First-principles data

compound, method, remark, result
P6/mmm YB2(10-11) on P-3m1 La2O3(0001), r2SCAN+rVV10 with HSE06 band edges, this method failed a lab check: a barrier's change between two metals on one substrate, barrier height Φ_Bn 1.17 eV; barrier height Φ_Bp 4.11 eV
4H-SiC(0001)–Zr5Pb3 interface, r2SCAN with HSE06 band edges, this method failed its lab check, barrier height Φ_Bn 0.95 eV; barrier height Φ_Bp 2.19 eV
InP/In0.75Al0.25As0.3125P0.6875 heterojunction on InP(001), HSE06+SOC, -, conduction band offset ΔE_c (positive if lower in InP) 0.184 eV; valence band offset ΔE_v (positive if lower in In0.75Al0.25As0.3125P0.6875) -0.063 eV; calculated band gap E_g of InP 1.384 eV; calculated band gap E_g of In0.75Al0.25As0.3125P0.6875 1.506 eV
a-Mg0.8Si0.2O1.2–Si interface, dielectric-dependent PBE0, a learned potential made the glass; this method failed its lab check, calculated electronic band gap of the insulating layer 6.613 eV
hexagonal WS2(0001) on rhombohedral Bi2GeTe4(0001), r2SCAN+rVV10, -, W_sep 0.26 J m⁻²; shortest interfacial contact distance 3.48 Å; interface dipole 0.05 eV
antiferroelectric PbZrO3(001) (distorted by relaxation) on cubic TiN(100), r2SCAN+rVV10, carriers leaked into the film; it rests on a soft mode; an idealized interface; this method failed its lab check, inverse interface capacitance (electronic and ionic response) 0.2 m²/F; relaxed-ion interfacial contribution to the equivalent oxide thickness 0.1 Å
AlGaAs2(001)–Ni2Ge interface, r2SCAN with HSE06 band edges, this method failed a lab check: a barrier's change between two contacts on one III–V crystal; this method failed a lab check: a barrier's change between two nitrides or other such compounds on Si or Ge, barrier height Φ_Bn 0.90 eV; barrier height Φ_Bp 0.84 eV
α-CaF2(110) on cubic ZnTe(110), r2SCAN+rVV10, -, W_sep 0.28 J m⁻²; shortest interfacial contact distance 1.98 Å; interface dipole -1.01 eV
cubic GaP(110) covered by tetragonal AlInP2(100) [zincblende (110)], r2SCAN+rVV10 with dielectric-dependent hybrid r2SCAN band edges, not checked against measurements, valence band offset ΔE_v (positive if lower in GaP) -0.08 eV; conduction band offset ΔE_c (positive if lower in GaP) -0.01 eV
a-MgO0.86N0.1–1L WS2 interface, r2SCAN, a learned potential made the glass; this method failed its lab check, density of the dielectric 2.930 g/cm³; electronic contribution to the insulator's dielectric constant 3.139
tetragonal BaWO4(001) on tetragonal AlGaAs2(001) [zincblende (100)], r2SCAN+rVV10, -, W_sep 0.77 J m⁻²; shortest interfacial contact distance 2.09 Å; interface dipole -1.48 eV
Ir(111) on LaScO3(100) (orthorhombic perovskite structure), r2SCAN+rVV10, this method failed a lab check: a work of adhesion's change between two substrates, W_sep 1.65 J m⁻²; adhesion work (no more than twice the surface energy of the metal) 1.65 J m⁻²; contact angle 116 deg